DFT results

Compound & Symmetry & Functional & Remark & Result \\
\hline
polonium(IV) oxide (110) surface & Fm$\bar{3}$m, #225 & r²SCAN & perhaps lowered by a distortion & surface energy 0.6 J/m^2 \\
Sr12Zn2Co6O25 & C2/m & PET-OMat corrected by r²SCAN+U, by classical dynamics & - & average linear CTE (300–1200 K, MD with a DFT-corrected MLIP) 20.2 10⁻⁶/K \\
AlSi$_2$P & I$\bar{4}$2d, #122 & r²SCAN & - & net magnetic moment μ 0.0 μB per atom \\
zircon-type praseodymium chromate(V) & - & r²SCAN linear response & - & magnon bandwidth from linear-response theory 22 meV; linear-response Curie–Weiss temperature Θ$_{CW}$ -47 K; spin-wave velocity (linear response) 9.8 km s⁻¹; mean-field T_N from linear-response exchange constants 42 K \\